{"compound": "amorphous SiO₂ surface bearing 4.1 OH groups per nm²", "system": "bis(ethylcyclopentadienyl)ruthenium adsorbed on a full inhibitor layer of (3-aminopropyl)triethoxysilane (bound by APTES + H* → SiC7H18NO2* + C2H6O; 1.4 per nm²), less one molecule per cell,, 1.45 nm² supercell", "method": "transition-state theory on optB88-vdW//r2SCAN+rVV10", "remark": "not checked against measurements; one patch of a glass that a learned potential made; the slab has a lower form; with estimated vibrations", "Arrhenius activation energy of molecular desorption at 250 °C [eV]": 1.38, "log10 of the rate constant for non-dissociative desorption in s⁻¹ at 150 °C": 1.8, "log10 of the rate constant for non-dissociative desorption in s⁻¹ at 250 °C": 5.0, "log10 of the rate constant for non-dissociative desorption in s⁻¹ at 350 °C": 7.1}